MACE-MPA-0 (machine-learned potential) gives Ti3In (I4/mmm) (+2% uniaxial strain along [001], other dimensions held) a strain energy per atom of 3.503 meV per atom and an applied uniaxial stress (σ > 0 for tension) of 3.068 GPa.

mBEEF gives O4SnTi (I-4m2) (+3% biaxial strain parallel to (001)) a strain energy per atom of 17.76 meV per atom and an average in-plane normal stress (+ tensile, − compressive) of 7.766 GPa.

r²SCAN+D3(BJ) predicts that SO3 (sulfur trioxide) (P2_1/c) (sheared by +1.5% between the [001] and [010] axes) has a strain energy per atom of 0.074 meV per atom and a shear stress component of 0.125 GPa.

optPBE-vdW predicts that Mg2CdZnO4 (P-4m2) (-1% uniaxial strain along [001]) has a strain energy per atom of 0.215 meV per atom and an applied uniaxial stress (σ > 0 for tension) of -0.450 GPa.

rev-vdW-DF2 gives ZrS3 (zirconium trisulfide) (P2_1/m) (-3.6% biaxial strain parallel to (001)) a strain energy per atom of 26.11 meV per atom and an average in-plane normal stress (+ tensile, − compressive) of -5.929 GPa.

MACE-MPA-0 (machine-learned potential) gives GaO (gallium monoxide) (Imm2) (+0.5% axial strain in the [010] direction) a strain energy per atom of 0.107 meV per atom and an applied uniaxial stress (σ > 0 for tension) of 0.436 GPa.

GFN1-xTB (tight binding) gives Al5As4In2P3 (R3m) (-4.5% axial strain in the [0001] direction) a strain energy per atom of 12.82 meV per atom and an applied uniaxial stress (σ > 0 for tension) of -3.752 GPa.

r2SCAN gives Ac2YTl3Te6 (C2/m) (+2% biaxial strain in the (010) plane) a strain energy per atom of 5.266 meV per atom and an average in-plane normal stress (+ tensile, − compressive) of 1.054 GPa.

PBEsol gives AsGa2P (P3m1) (-0.5% biaxial strain parallel to (0001)) a strain energy per atom of 0.803 meV per atom and an average in-plane normal stress (+ tensile, − compressive) of -0.934 GPa.

MACE-MPA-0 (machine-learned potential) gives NbO5V (Ama2) (+1.2% biaxial strain parallel to (001)) a strain energy per atom of 0.849 meV per atom and an average in-plane normal stress (+ tensile, − compressive) of 0.526 GPa.

PBEsol predicts that BSi2As (I-42d) (+1% biaxial strain in the (100) plane, other dimensions held) has a strain energy per atom of 2.579 meV per atom and an average in-plane normal stress (+ tensile, − compressive) of 2.517 GPa.

MACE-MPA-0 (machine-learned potential) gives O6ScY3 (R-3) (-2% axial strain in the [11-20] direction) a strain energy per atom of 3.163 meV per atom and an applied uniaxial stress (σ > 0 for tension) of -3.482 GPa.

TM gives NiRu2 (P-3m1) (+1.6% biaxial strain parallel to (0001)) (remark: doubtful) a strain energy per atom of 11.74 meV per atom.

LDA predicts that HfSnS4 (P-3m1) (+1% biaxial strain in the (0001) plane) has a strain energy per atom of 2.046 meV per atom and an average in-plane normal stress (+ tensile, − compressive) of 1.627 GPa.

vdW-DF2 predicts that CdSnZn2Te4 (I-4) (+1.5% uniaxial strain along [001]) has a strain energy per atom of 0.522 meV per atom and an applied uniaxial stress (σ > 0 for tension) of 0.234 GPa.

PET-OMAD-S (machine-learned potential) predicts that AlB2N3 (P3m1) (+1% uniaxial deformation along [11-20], cell otherwise fixed) has a strain energy per atom of 1.273 meV per atom and an applied uniaxial stress (σ > 0 for tension) of 5.395 GPa.

r2SCAN gives delafossite copper aluminum oxide (R-3m) (+1% biaxial strain parallel to (10-10)) a strain energy per atom of 2.862 meV per atom and an average in-plane normal stress (+ tensile, − compressive) of 4.858 GPa.

r²SCAN+D3(BJ)-ATM gives stannite CdCu2SiTe4 (+3% biaxial strain parallel to (110)) a strain energy per atom of 15.26 meV per atom and an average in-plane normal stress (+ tensile, − compressive) of 2.875 GPa.

r²SCAN+SOC gives HgMgSe4Zn2 (P-4m2) (-3% biaxial strain parallel to (001)) a strain energy per atom of 9.051 meV per atom and an average in-plane normal stress (+ tensile, − compressive) of -1.982 GPa.

r2SCAN predicts that GaIn5P4Sb2 (C222) (-0.5% axial strain in the [010] direction) has a strain energy per atom of 0.118 meV per atom and an applied uniaxial stress (σ > 0 for tension) of -0.274 GPa.

EAM (force field) gives face-centered cubic palladium (+1.6% uniaxial deformation along [111], cell otherwise fixed) a strain energy per atom of 3.190 meV per atom and an applied uniaxial stress (σ > 0 for tension) of 4.255 GPa.

PBEsol gives rock-salt calcium telluride (-1.2% biaxial strain parallel to (001)) a strain energy per atom of 3.170 meV per atom and an average in-plane normal stress (+ tensile, − compressive) of -1.344 GPa.

vdW-DF gives BiSSbSeTe (Cm) (ε_biax = +2% in the (100) plane, all other strains zero) a strain energy per atom of 5.651 meV per atom and an average in-plane normal stress (+ tensile, − compressive) of 1.268 GPa.

optB88-vdW predicts that Ruddlesden-Popper barium orthostannate (I4/mmm) (sheared by +4.5% between the [001] and [100] axes) has a strain energy per atom of 4.492 meV per atom and a shear stress component of 1.920 GPa.